Simulation summary

According to PET-OMat-S (machine-learned potential), full-Heusler MnCo₂Ge ((001) biaxial strain, ε = -1.5%) has a mean atomic volume of 11.7 Å^3/atom.
At the hybrid DFT (HSE06) level, Al₆Si₅ (R3̄c) shows a mean atomic volume of 19.1 Å^3/atom.
At the r²SCAN+rVV10 level, CaNiOS (Cmc21) shows a mean atomic volume of 15.4 Å^3/atom.
According to DFT-PBEsol, GeSi2 (Imma) (+1% uniaxial strain along [010]) has a mean atomic volume of 21.0 Å^3/atom.
At the vdW-DF-cx level, Cs4AuBr3 (Cmmm) shows a mean atomic volume of 46.3 Å^3/atom.
At the MACE-MPA-0 (machine-learned potential) level, AlB₃As₄ (R3m) (pressurized to 4 GPa) shows a mean atomic volume of 15.3 Å^3/atom.
At the BLYP level, KMgBN2 (I-4m2) shows a mean atomic volume of 19.6 Å^3/atom.
At the PET-OMAD-S (machine-learned potential) level, GaIn₂AlN₄ (I4̄) shows a mean atomic volume of 13.0 Å^3/atom.